Computed values

triclinic Cu4P3S4 (P-1) | r2SCAN meta-GGA | hole mass (harmonic mean over directions) 1.345 m_e